First-principles data

[DFT (PBEsol)] Pt3Al (P4/mbm), Hf substituting for Al, 1 in 8: density of states within about 0.4 eV of the Fermi level = 0.548 states/eV per atom
[OFR2] Mn5Si3-type Y₅Si₃, Be dopant on a Si site, site fraction 1/18: density of states within about 0.4 eV of the Fermi level = 0.655 states/eV per atom
[HSE06 hybrid DFT] CaRuBi₂O₈ (P2/m): density of states within about 0.4 eV of the Fermi level = 0.206 states/eV per atom
[DFT (PBEsol)] Ca₅MgZn₂ (Fmmm), neutral native Zn interstitial, cell size N_atoms = 32: density of states within about 0.4 eV of the Fermi level = 0.940 states/eV per atom